DFT results

1. FeTa2K3O9 (P-3m1), neutral missing K atom (VK) (site 1 of 2), 30 atoms/cell: r2SCAN net spin moment of the cell 7 μB, largest spin moment on one atom 2.299 μB
2. Sn2CaO3 (Pnma): TPSS (remark: doubtful: it includes the strain energy of another functional's geometry) energy of formation -1.9 eV per atom
3. Sc4Ge3 (I-43d), In replacing Ge (InGe), 1 out of 12: LDA substitution energy 1.5 eV
4. BiNiBa2O6 (Fm-3m): OFR2 (remark: doubtful) density of states within about 0.4 eV of the Fermi level 0.409 states/eV per atom
5. AlCoVTi(110) (F-43m), 8.4 Å thick film: r2SCAN (remark: doubtful) mean distance to the nearest neighbour 2.497 Å, distance between the film's outermost nuclei 6.634 Å, shortest distance between two atoms 2.413 Å
6. Al3Cu7Ca2 (P2/m), Hg replacing Al (HgAl) (next to 2 Al and 6 Cu), 1 out of 6: r2SCAN density of states within about 0.4 eV of the Fermi level 0.415 states/eV per atom
7. zinc-blende gallium arsenide, Cu replacing Ga (CuGa), 1 out of 16: r2SCAN+D3(BJ)-ATM substitution energy 2.0 eV
8. Sc4AgCu2Ga (R-3m), Pd substituting for Ag, 1 in 4: optB86b-vdW density of states within about 0.4 eV of the Fermi level 0.836 states/eV per atom
9. PdLi2TeO6 (R3), Sb replacing Te (SbTe), 1 out of 4: r2SCAN+rVV10 net spin moment of the cell 1 μB, largest spin moment on one atom 0.112 μB
10. Ga5Ti2(100) (P4/mbm), 4.5 Å thick film: HSE06 computed band gap 0.0 eV
11. Cs2CrF6, (110) film, about 13 Å thick, with Br for the outermost F: r2SCAN work function 6.4 eV
12. BiInPd2Ti2 (I-42d): WC (remark: doubtful: it includes the strain energy of another functional's geometry) energy of formation -0.4 eV per atom
13. YScAgCu (P4mm), (110) surface, 11.9 Å film: vdW-DF-cx work function 2.8 eV
14. KCN (Cc): HSE12 computed band gap 7.6 eV
15. Ba2MgS2I2 (I4/mmm), (100) surface, 9.9 Å film: HISS electron affinity 2.0 eV
16. ReLa2LiO6 (P21/c): HSE06 computed widest gap near the Fermi level 1.695 eV, computed gap between filled and empty levels 1.385 eV, largest spin moment on one atom 1.070 μB
17. BiSb3SeTe5, neutral Te vacancy (site 2 of 5) in a sheet, 20-atom cell: r2SCAN (remark: doubtful) electron affinity 4.3 eV
18. HgCd3S4(010) (Pmn21), 14.3 Å thick film: r2SCAN surface energy 0.3 J/m²
19. NbTa2ZrN4(110) (P4mm), 8.8 Å thick film: HSE06 density of states within about 0.2 eV of the Fermi level 0.278 states/eV per atom
20. CoFeSrSi2 (I-4m2): HSE06 density of states within about 0.2 eV of the Fermi level 0.400 states/eV per atom
21. MgZn2P2, (11-20) film, about 8 Å thick (on the ordered crystal's own axes), with Cd for the outermost Zn: HISS+SOC computed smallest direct gap 1.286 eV
22. Bi3InTe4 (I4/mmm), neutral missing Te atom (VTe) (next to 4 Bi and 2 In), 40 atoms/cell: BEEF-vdW (remark: doubtful) density of states within about 0.4 eV of the Fermi level 0.425 states/eV per atom
23. MgYPd4Sn2 (R-3m), (10-10) surface, 4.0 Å film: HSE06 computed band gap 0.0 eV
24. Co4Zn (I4/m), (101) surface, 8.9 Å film: r2SCAN work function 4.2 eV
25. BiInMg(110) (F-43m), 5.0 Å thick film: HSEsol computed band gap 0.1 eV
26. NaK2I3 (Immm), neutral missing K atom (VK), 30 atoms/cell: TM (remark: doubtful: the moment doesn't fit the electron count, so bands are partly filled on this k-mesh) net spin moment of the cell 0.858 μB, largest spin moment on one atom 0.104 μB
27. TiTa3Co8 (P-4m2): r2SCAN+rVV10 density of states within about 0.4 eV of the Fermi level 1.072 states/eV per atom, spin polarisation near the Fermi level 1.31 %, largest spin moment on one atom 1.493 μB
28. Pd3Mn2 (I4/mmm), Pt replacing Pd (PtPd) (next to 5 Mn and 9 Pd), doped with 16.7% platinum: r2SCAN (remark: not the ground state) net spin moment of the cell 18.54 μB, largest spin moment on one atom 4.214 μB
29. RhLiRbF6(11-20) (P312), 7.9 Å thick film: r2SCAN+rVV10 ionization potential 7.0 eV
30. Zr6N (P-31m): BEEF-vdW density of states within about 0.4 eV of the Fermi level 0.942 states/eV per atom
31. Y8SiAs4S3 (R-3m), Ge substituting for As (site 1 of 2), 1 in 8: PET-MAD-S 1.6 (machine-learned potential) substitution energy 1.6 eV
32. MgCd2Zn2Se5 (R3m), (11-20) surface, 8.3 Å film: r2SCAN electron affinity 3.9 eV